amorphous InGaZnO4 with a low mass density of 4.75 g cm⁻³, without defects
functional: LAK ΔSCF on r2SCAN geometries
remark: such values missed their lab check; a learned potential made the glass
change in the mean binding-energy difference O 1s less In 3d (relative to crystalline In2O3, highest of 8 quenched samples): 0.22 eV
1σ variation of the shift in mean ΔBE(O 1s − In 3d) across 8 quenched models: 0.07 eV
change in the mean binding-energy difference O 1s less Zn 2p (relative to crystalline ZnO, mean over 8 quenched samples): -0.29 eV
change in the mean binding-energy difference O 1s less Zn 2p (relative to crystalline ZnO, lowest of 8 quenched samples): -0.42 eV
change in the mean binding-energy difference O 1s less Zn 2p (relative to crystalline ZnO, highest of 8 quenched samples): -0.17 eV
1σ variation of the shift in mean ΔBE(O 1s − Zn 2p) across 8 quenched models: 0.1 eV